Computed values

Formula	Symmetry	Case	Method	Remark	Result
periclase (magnesium oxide)	-	C_{O}, +3 charge state, S = 1/2, symmetry close to Cs	HSE	this charge is never the stable one	summed spin population Σρ(C) 0.62 electrons; summed spin population Σρ(Mg) 0.10 electrons; summed spin population Σρ(O) 0.28 electrons
Ti_W defect in a free-standing 2H-WS2 monolayer	-	-	dielectric-dependent range-separated hybrid r²SCAN	-	most stable charge state for E_F at midgap -1 e; most positive stable charge state 1 e; lower end of the range of stable charges -2 e
amorphous phase of SiO2	-	one NH3 molecule, TS geometry at one supercell's bottleneck, ringed by 12 Si and 12 O atoms and centred 2.2 Å from the nearest atom of the empty host, with a closest H–O contact of 2.10 Å	r²SCAN+rVV10	a learned potential made the glass; a lower path may be missing	atoms-in-molecules (AIM) net molecular charge 0.02 e; r_max (longest bond in the molecule) 1.017 angstrom; displacement of the most displaced atom of the amorphous host 0.33 angstrom; distortion energy of the glass matrix 0.38 eV
polar orthorhombic ZrO2 (space group 29) with cation-site Lu at 6.25% and compensating O vacancies on 1.56% of the O sublattice	-	film orientation (001), biaxial strain +2%, alloy model: one Zr30Lu2O63 SQS, domain state: single, tensor axes: 1 = long axis, 3 = P direction from the fluorite reference	LDA	not checked against measurements	C44 78 GPa; C55 72 GPa; C66 100 GPa
CsHg	P-1	r2SCAN structure, axes a < b < c	PBEsol + Boltzmann transport with a constant relaxation time	the same calculation in r2SCAN missed its lab check on Hall coefficients for a constant mean free path; the mean Hall coefficient's sign depends on the scattering that is assumed	295 K ordinary Hall coeff. (low field, avg. over directions, − for electrons, + for holes) -1.50 ×10⁻¹⁰ m³/C
gaseous PdCp(NH2)	-	name: amido(cyclopentadienyl)palladium	ωB97M-V without VV10//ωB97X-D3(BJ)	-	μ 1.28 D
B–Al pair (neutral atoms, isolated)	-	lowest state found, positive when the dipole vector (− to +) points toward Al	scalar-relativistic r²SCAN	-	electric dipole moment at an internuclear distance of 0.3 Å -0.30 D; electric dipole moment at an internuclear distance of 0.35 Å 0.07 D; electric dipole moment at an internuclear distance of 0.4 Å 0.47 D; electric dipole moment at an internuclear distance of 0.45 Å 0.80 D; electric dipole moment at an internuclear distance of 0.5 Å 1.02 D; electric dipole moment at an internuclear distance of 0.6 Å 1.24 D
InGaZnO4 (amorphous)	-	O atom (bonded to 3 Ga; 2.98 Å from the defect) at interstitial H (charge -1; as a hydroxyl; nearest metals Ga at 2.4 Å, Ga at 2.5 Å, Zn at 2.8 Å, Ga at 2.9 Å and Ga at 3.1 Å)	r²SCAN	not checked against measurements; a learned potential made the glass; metals trap two of the electrons, and in HSE06 such forms are almost never as stable as charge +1; without the cell's charged background, about 0.2 eV higher per unit of positive charge; with the core hole its sign may differ	initial-state ΔBE(O 1s) vs. the O mean in the defect-free film 0.22 eV; O 1s binding energy shift without final-state effects, relative to the same atom in the absence of the defect 0.09 eV
BCl3* on Mo(111)	-	-	detailed balance with unit sticking on rev-vdW-DF2	this method missed its lab check on binding energies	base-10 logarithm of the desorption rate constant in s⁻¹ at 200 °C -10.8; base-10 logarithm of the desorption rate constant in s⁻¹ at 300 °C -6.2; base-10 logarithm of the desorption rate constant in s⁻¹ at 400 °C -3.0
polar orthorhombic HfO2 (space group 29) with cation-site Mg at 3.12% and compensating O vacancies on 1.56% of the O sublattice	-	(111) growth plane, -3% biaxial strain, disorder represented by a single quasi-random Hf31MgO63 supercell	r²SCAN+rVV10	-	volumetric mass density 10.644 g/cm^3; effective IR-active phonon frequency 324 cm-1
gas-phase dissociative electron attachment e⁻ + Pt(PMe3) → Pt⁻ + PMe3	-	-	PBE0-D3(BJ)//ωB97X-D3(BJ)	not checked against measurements; includes a large, rough spin-orbit shift	thermodynamic threshold energy at 0 K 1.30 eV
amorphous HfO2 with 6.7 OH per nm²	-	MoO2Cl2 adsorbed on a full inhibitor layer of trimethoxy(propyl)silane (bound by Si(nPr)(OMe)3 + H* → SiC5H13O2* + CH4O; 2.5 per nm²), 1.19 nm² cell, gas at 10 Pa	transition-state theory on HSE06-D3(BJ)//r²SCAN+rVV10	not checked against measurements; one patch of a glass that a learned potential made; with estimated vibrations	log10 of the equilibrium fractional coverage by the intact molecule at 400 °C, ignoring reactions -9.7
the gas-phase ligand exchange Ga(C2H5)3 + Si2H6 → GaH(C2H5)2 + CH3CH2SiH2SiH3	-	-	transition-state theory with Eckart tunneling on PBE0-D3(BJ)//ωB97X-D3(BJ)	not checked against measurements	log10 of the high-pressure-limit rate constant (cm³ molecule⁻¹ s⁻¹) at 100 °C -28.5; log10 of the high-pressure-limit rate constant (cm³ molecule⁻¹ s⁻¹) at 200 °C -25.7; log10 of the high-pressure-limit rate constant (cm³ molecule⁻¹ s⁻¹) at 300 °C -23.8; log10 of the high-pressure-limit rate constant (cm³ molecule⁻¹ s⁻¹) at 400 °C -22.5
reaction 23/2 NiAl(s) + Ni(Me-amd)2(g) → 5/2 Ni5Al3(s) + 4 AlN(s) + 7/2 C(s) + 9/2 CH4(g)	-	Me-amd: N,N'-dimethylacetamidinate	rev-vdW-DF2	this method missed its lab check, putting depositions too far uphill	electronic energy of reaction -12.30 eV; reaction free energy at 200 °C with each gas at 1 bar -13.90 eV; reaction free energy at 300 °C with each gas at 1 bar -14.15 eV; reaction free energy at 400 °C with each gas at 1 bar -14.40 eV
reaction Cu(hfac)(cod)* → Cu(cod)* + hfac* on Cu(111)	-	cod: 1,5-cyclooctadiene, hfac: hexafluoroacetylacetonate	RPBE//rev-vdW-DF2	this method puts whole depositions too far uphill	reaction energy with each species adsorbed separately 0.00 eV
bare NiSi(010), in the setting Pnma, whose b is the shortest axis	-	Cl atom (in BCl2; bonded to B, and to Ni of the surface) of reacted BCl3 (split into BCl2 (on Ni and Si) and Cl (on Si)), coverage 0.89 per nm²	RPBE ΔSCF on r²SCAN+rVV10 geometries	its lab check passed, but had no case like this; the thin slab distorts; the surface is metastable, as it has a lower form; other products may be lower	Cl 2p3/2 BE (vs. E_F, one-point calibration to experiment) 198.68 eV
gas-phase dissociation TaPhF4 → TaPhF3 + F	-	-	r²SCAN-D4//ωB97X-D3(BJ)	not checked against measurements	bond dissociation energy D_0 6.22 eV
AlN(10-10)-supported Au_3 cluster (bare support)	-	putative global minimum, unreacted with the surface	GGA-PBEsol	the same calculation in r2SCAN+rVV10 missed its lab check	cluster binding energy per atom vs. separated adatoms on the surface (positive = bound) 0.68 eV; energy required to detach a single atom from the cluster onto the bare surface as an isolated adatom 0.55 eV; formation energy per metal atom (reference: bulk metal) 0.76 eV; per-atom atomisation energy of the adsorbed cluster into gas-phase atoms, leaving the clean slab 2.97 eV
a single Ru adatom on Ru(0001) with Pb in a quarter of its top layer	-	-	GGA-PBEsol	the adatom is metastable, as it's lower once it enters or rearranges the surface; the added element's arrangement is assumed	minimum adatom–Ru distance in the ground-state adsorption geometry 2.35 angstrom; height above the topmost atom of the clean surface at the most stable adsorption site 0.71 angstrom; atoms-in-molecules (AIM) charge at the lowest-energy site -0.18 e; adatom spin moment magnitude (Hirshfeld) at the preferred adsorption site 0.00 μ_B
amorphous InGaZnO_x (In/Ga/Zn molar ratio 1/3/2)	-	Ga atom (neighbours O at 1.85, 1.86 and 1.90 Å; H at 1.62 Å; nearest metal Ga at 2.83 Å; 1.62 Å from the defect) at an O vacancy holding one H (charge 0; as H on metal; the missing O was bonded to 2 Ga and 1 Zn; nearest metals Ga at 1.8 Å, Ga at 1.9 Å, Zn at 2.6 Å, Ga at 3.5 Å and Zn at 3.6 Å)	r²SCAN	not checked against measurements; a learned potential made the glass; this method's Ga and In couplings were 30 to 70% too small in two measured radicals; the isotropic part lacks core polarization; this form is never the stable one in HSE06	⁶⁹Ga isotropic hyperfine coupling constant 878 MHz; principal ⁶⁹Ga hyperfine coupling constant of smallest magnitude 851 MHz; intermediate-magnitude principal value of the ⁶⁹Ga hyperfine tensor 851 MHz; largest-magnitude principal value of the ⁶⁹Ga hyperfine tensor 931 MHz
Ga–Tl pair (neutral atoms, isolated)	-	spin-polarized (unrestricted), lowest state found	scalar-relativistic r²SCAN	-	total spin squared ⟨S²⟩ at an interatomic distance of 1.4 Å 2.01; total spin squared ⟨S²⟩ at an interatomic distance of 1.5 Å 2.01; total spin squared ⟨S²⟩ at an interatomic distance of 1.6 Å 2.01; total spin squared ⟨S²⟩ at an interatomic distance of 1.8 Å 2.01; total spin squared ⟨S²⟩ at an interatomic distance of 2 Å 2.01; total spin squared ⟨S²⟩ at an interatomic distance of 2.2 Å 2.01
the Σ7 (321)[-111] symmetric tilt grain boundary in bcc Nb	-	-	r²SCAN	-	minimum Nb-Nb distance 2.60 angstrom
Ge(110) with adsorbed H covering the rest of the surface	-	band of the Ge-H stretch of GeH bonded to three Ge (one mode per cell) at the reacting site before the step GeH4(g) → GeH3* + H* (at two bonded surface atoms (bare Ge and bare Ge)), 1.4 nm² per periodic cell	r²SCAN+rVV10	-	mean bond distance of the stretching bonds 1.550 angstrom; Cartesian interatomic force constant along the bond 14.3 eV/Å²
clean C54-TiSi2(001)	-	C atom (in C8H21N2Si; bonded to N and 3 C; one of 2 alike) of reacted SiH2(NHtBu)2 (split into C8H21N2Si (on Si and Ti) and H (on Si)), areal coverage of 0.64 per square nanometer	r²SCAN+rVV10	the thin slab distorts; the surface is metastable, as it has a lower form; other products may be lower	C–N bond length 1.52 angstrom; C-C bond length (min) 1.52 angstrom; maximum bond distance r_max(C–C) 1.53 angstrom; height h above the top non-H atom of the adsorbate-free slab 3.5 angstrom
α-alumina	R-3c, #167	F_{O}–H_{i} pair, minimum-energy configuration at every charge state	DD-r²SCAN	not checked against measurements	transition level ε(0/2-) measured from the VBM 9.10 eV; linear pressure coefficient of ε(0/-2) − E_VBM 28 meV/GPa; ∂(E_CBM − ε(0/-2))/∂P 22 meV/GPa
amorphous In-Ga-Zn oxide (In:Ga:Zn = 1:1:4)	-	O atom (bonded to 1 In and 3 Zn; 3.15 Å from the defect) at an O vacancy holding one H (charge -1; as H on metal; the missing O was bonded to 4 Zn; nearest metals Zn at 1.9 Å, Zn at 2.1 Å, Zn at 2.1 Å, Zn at 2.8 Å and Zn at 3.0 Å)	r²SCAN	not checked against measurements; a learned potential made the glass; it may ionize in a larger cell; metals trap two of the electrons, and in HSE06 such forms are almost never as stable as charge +1; without the cell's charged background, about 0.2 eV higher per unit of positive charge; with the core hole its sign may differ	initial-state ΔBE(O 1s) vs. the O mean in the defect-free film -0.17 eV; O 1s binding energy shift without final-state effects, relative to the same atom in the absence of the defect -0.08 eV
F⁺ + CF3CFCH + 2e⁻ channel in electron ionization of gaseous CF3CF=CHF	-	parent molecule: (Z)-1,2,3,3,3-pentafluoropropene	PBE0-D3(BJ)//ωB97X-D3(BJ)	-	thermodynamic threshold energy at 0 K 22.59 eV
wurtzite GaN with Yb on 8.33% of the cation sites	-	stress-free, one quasi-random Ga44Yb4N48 cell, single domain	LDA	the same calculation in r2SCAN+rVV10 missed its lab check	piezoelectric coefficient d33 4.7 pm/V; piezoelectric coefficient d31 -2.2 pm/V; piezoelectric coefficient d15 -3.6 pm/V; thin-film piezoelectric coefficient d33,f along c, substrate-clamped 3.22 pm/V
Zn–Ge pair (neutral atoms, isolated)	-	lowest electronic state obtained, classical binary collision, repulsive part of the potential only, energy in the centre-of-mass frame	scalar-relativistic ωB97M-V	not checked against measurements	elastic momentum-transfer cross section Q_m at 100 eV 3.66 Å²; elastic momentum-transfer cross section Q_m at 300 eV 2.33 Å²; elastic momentum-transfer cross section Q_m at 1000 eV 1.27 Å²; elastic momentum-transfer cross section Q_m at 3000 eV 0.646 Å²
zinc-blende gallium arsenide	-	interstitial H diffusion, path: the lowest for long-range travel, charge +1	r²SCAN	this method missed its lab check	ΔP_min, lowest principal value of the transition-state elastic dipole tensor less the orientational average of the ground-state one (P > 0 for expansion) -5.6 eV; ΔP_2 (ΔP_1 ≤ ΔP_2 ≤ ΔP_3), principal values of the saddle-point elastic dipole minus the orientation-averaged ground-state dipole, positive = expansive -1.5 eV; max. principal value of the migration dipole tensor, transition state minus orientational average of the ground state (> 0 for expansion) -1.4 eV
amorphous In2O3	-	O atom (bonded to 4 In at 2.13 to 2.29 Å), defect-free, quenched sample 3	r²SCAN	such values missed their lab check; a learned potential made the glass	¹⁷O C_Q -2.09 MHz; EFG asymmetry parameter η 0.27
SiF2CH3 adsorbed on the Si-terminated (10-11) surface of hexagonal MoSi2	-	-	RPBE//rev-vdW-DF2	the same calculation in rev-vdW-DF2 missed its lab check; some starts fell apart, so it may be short-lived	formation energy with CH4(g), SiH4(g), HF(g) and H2(g) as reference species -2.05 eV